Calculated properties

* CuIrO₄ (space group Cmmm): r²SCAN maximum local magnetic moment 0.67 μ_B, saturation magnetic polarisation J_s 0.00 T, magnitude of the spin polarization at the Fermi level 0.00 %, ferromagnetic stabilization energy relative to the lowest competing magnetic order -33 meV per magnetic atom
* ZrCu (space group Cm): r²SCAN (remark: the magnetic order is undecided) maximum local magnetic moment 0.06 μ_B, saturation magnetic polarisation J_s 0.03 T, magnitude of the spin polarization at the Fermi level 11 %
* wurtzite CoO (space group P63mc): HSE06 maximum local magnetic moment 2.48 μ_B, saturation magnetic polarisation J_s 0.00 T, ferromagnetic stabilization energy relative to the lowest competing magnetic order -55 meV per magnetic atom; vs measured: CoO (Fm-3m): ordered moment = 3.8 μB (for Co, bulk)
* MnCuZn₆ (space group P4/mmm): r²SCAN maximum local magnetic moment 3.58 μ_B, saturation magnetic polarisation J_s 0.37 T, magnitude of the spin polarization at the Fermi level 22 %, ferromagnetic stabilization energy relative to the lowest competing magnetic order 30 meV per magnetic atom
* ScFeSi (space group Pnma): r2SCAN+rVV10 maximum local magnetic moment 2.48 μ_B, saturation magnetic polarisation J_s 0.00 T, magnitude of the spin polarization at the Fermi level 0.00 %, ferromagnetic stabilization energy relative to the lowest competing magnetic order -31 meV per magnetic atom
* Na₅GdMo₄O₁₆ (space group I4₁/a): r²SCAN (remark: the magnetic order is undecided) maximum local magnetic moment 6.89 μ_B, saturation magnetic polarisation J_s 0.22 T, ferromagnetic stabilization energy relative to the lowest competing magnetic order 0.0 meV per magnetic atom
* ThNi₅ (space group P6/mmm): r²SCAN maximum local magnetic moment 0.41 μ_B, saturation magnetic polarisation J_s 0.19 T, magnitude of the spin polarization at the Fermi level 49 %, ferromagnetic stabilization energy relative to the lowest competing magnetic order 17 meV per magnetic atom
* FeAs₂O₆ (space group P3̄1m): r2SCAN+U maximum local magnetic moment 3.55 μ_B, saturation magnetic polarisation J_s 0.00 T, ferromagnetic stabilization energy relative to the lowest competing magnetic order -4 meV per magnetic atom